Calculated properties

Q: What does r2SCAN (VASP, relaxed) give for As_Si in the film at the a-Ti<sub>0.50</sub>Si<sub>0.50</sub>/Si interface (sample 6, site 13, neighbors: 6 Ti, 2 Si)?
A: The segregation energy from the bulk is -0.72 eV, the shift of the electron barrier is 0.013 eV and the volume added by the dopant is 1.34 Å³.

Task: estimate the HSE06 + SOC result for As for Si in plane 3 (site 2, with 2 Ge and 2 Si as neighbours) at a contact of amorphous Ti0.50(Si,Ge)0.50 on Si0.5Ge0.5, wide sample 10.
Answer: segregation energy from the bulk -0.79 eV and shift of the electron barrier -0.346 eV

Task: estimate the HSE06 + SOC result for B for Si in plane 3 (site 2, with 4 Si as neighbours) at a contact of amorphous Ti0.50Si0.50 on Si, sample 10.
Answer: segregation energy from the bulk -0.6 eV and shift of the electron barrier 0.691 eV

Task: estimate the r2SCAN (our DFT code, on VASP's structure, k points: 4) result for B for Si in plane 1 (site 1, with 2 Ge and 2 Si as neighbours) at a contact of amorphous Ti0.33(Si,Ge)0.67 on Si0.5Ge0.5, sample 2.
Answer: segregation energy from the bulk 0.15 eV and shift of the electron barrier 0.215 eV

Q: What does HSE06 + SOC give for the P_Si defect coordinated to 3 Ge and 1 Si at site 1 in plane 1 of Si<sub>0.5</sub>Ge<sub>0.5</sub>/a-Ti<sub>0.50</sub>(Si,Ge)0.50 junction sample 15?
A: The segregation energy from the bulk is -0.85 eV and the shift of the electron barrier is -0.418 eV.

Task: estimate the r2SCAN (VASP, relaxed, cutoff ev: 450, datasets: semicore) result for P_Si in the film at the a-Ti<sub>0.33</sub>Si<sub>0.67</sub>/Si interface (sample 1, site 12, neighbors: 4 Ti, 4 Si).
Answer: segregation energy from the bulk -0.69 eV, shift of the electron barrier 0.032 eV and volume added by the dopant -0.769 Å³

Q: What does HSE06 + SOC give for sample 10 of the contact of amorphous Ti<sub>0.50</sub>(Si,Ge)0.50 on Si<sub>0.5</sub>Ge<sub>0.5</sub> with Ge replaced by Ga at plane 3, site 3 (2 Ge and 2 Si neighbours)?
A: The segregation energy from the bulk is -0.55 eV and the shift of the electron barrier is 0.330 eV.